Formula, Space group, Case, Functional, Result
A15 tungsten, -, "silver on a lattice site (AgW) (14-fold site), 3.12% Ag doping", optB86b-vdW, density of states within about 0.4 eV of the Fermi level 0.480 states/eV per atom
Ti2S3Te, Pm, -, r2SCAN+D3(BJ), volume 21 Å³/atom
(1 0 1) BiSr2F2 surface, #139, 3.9 Å thick film, HSE06, computed band gap 0.0 eV
Sr2NbO4, I4/mmm, "(100) surface, 6.0 Å film", PBEsol, work function 2.1 eV